{"formula": "Se substituting for As at the Al(001)/GaAs(001) interface, As-terminated", "case": "1.56×10¹⁴ cm⁻²", "xc": "r²SCAN", "remark": "an idealized interface; this method failed its lab check on Si and Ge", "electron injection barrier at the contact [eV]": 0.16, "p-type Schottky barrier height [eV]": 0.80}
{"formula": "H-terminated diamond(111) contacted by CoSi2", "xc": "r²SCAN", "areal energy density of the interface [J/m2]": 0.61}